Simulation summary

HSE06 predicts that LuBi15Nb16O64 (P1) has a computed energy gap including spin-orbit interaction of 3.70 eV.

r2SCAN+U+rVV10 gives TiV2O4 (Fd-3m, cubic) a mean atomic volume of 11.0 Å³/atom.

r2SCAN+rVV10 predicts that Sc5Se4 (I4/m, tetragonal) (NM calculation) has a density ρ of 4.68 g cm⁻³, a cohesive energy of 5.12 eV atom⁻¹ and a Fermi-level density of states of 0.66 per eV per atom.

HSE06 predicts that ε-vanadyl phosphate (Cc, monoclinic) has a computed E_g (direct) of 3.34 eV.

r2SCAN+rVV10 predicts that TiGeTe6 (C2/m, monoclinic) has a mean atomic volume of 29.8 Å³/atom.

r2SCAN predicts that the (110) surface of Mg2Si5N8 (Pmn2_1, orthorhombic) has an ionization energy of 5.66 eV.

r2SCAN gives the (100) surface of CuGeAsSe (Pmn21) an E_surf of 0.45 J/m².

r2SCAN predicts that Ta4WGeB2 (I4/mcm) has a bulk modulus B_0 of 266 GPa.

r2SCAN gives marcasite-type ruthenium diphosphide (Pnnm, orthorhombic) an ion-clamped dielectric constant (r²SCAN) of 17.41.

r2SCAN predicts that ScPtGa (Pnma, orthorhombic) has a modulus of rigidity of 39 GPa and a Young's modulus E of 106 GPa.

band alignment in G0W0 (on r2SCAN's bands) predicts that the (11-20) surface of ZnGaAsS (R3m, rhombohedral) (against: water) has an E_vac − E_VBM at the G0W0 level of 5.84 eV, a G0W0 electron affinity of 4.13 eV, a CBM energy above the H⁺/H₂ redox level at pH 7 (G₀W₀) of -0.10 eV, a G0W0 driving force for oxygen evolution at pH 7 of 0.59 eV and a limiting overpotential available for splitting neutral water at the most stable facet from one-shot GW of -0.10 eV.

PBEsol gives Y4Al2N (I4/mmm) a density ρ of 4.26 g cm⁻³, an energy relative to competing phases of 167 meV atom⁻¹ and a Fermi-level density of states of 0.60 per eV per atom.